According to r2SCAN, a neutral Hf antisite on the Mo site in HfMoGe in P31m (27-atom host supercell) has a near-Fermi-level density of states (DOS, window half-width ≈ 0.4 eV) of 0.725 states/eV per atom.

At the optB88-vdW level, a Sn dopant on a Ga site in TiIr2Ga in P4/mmm (site fraction 1/8) shows a near-Fermi-level density of states (DOS, window half-width ≈ 0.4 eV) of 0.630 states/eV per atom.

At the OFR2 level, a Nb dopant on a Mo site in MoNi5 in F-43m (site fraction 1/4) shows a near-Fermi-level density of states (DOS, window half-width ≈ 0.4 eV) of 0.938 states/eV per atom.

According to r2SCAN, CaLa2Au6 in P6/mmm has a near-Fermi-level density of states (DOS, window half-width ≈ 0.4 eV) of 0.589 states/eV per atom.

According to PBEsol+SOC, a Cr dopant on a vanadium site in Ta2VSi2 in P4/mbm (site fraction 1/6) (remark: doubtful) has a near-Fermi-level density of states (DOS, window half-width ≈ 0.4 eV) of 0.640 states/eV per atom, a net magnetic moment of the simulation cell (spin only) of 2.341 Bohr magnetons and a largest on-site spin moment of 1.791 Bohr magnetons.

At the BEEF-vdW level, a N dopant on a C site in Hf2CSb in R-3m (site fraction 1/7) shows a near-Fermi-level density of states (DOS, window half-width ≈ 0.4 eV) of 0.544 states/eV per atom.

According to HSE06, Ti5V2C3 in R-3m has a near-Fermi-level density of states (DOS, window half-width ≈ 0.4 eV) of 0.575 states/eV per atom.

According to r2SCAN, a neutral Ba vacancy in BaAuGa in P213 (24-atom cell) has a near-Fermi-level density of states (DOS, window half-width ≈ 0.4 eV) of 0.473 states/eV per atom.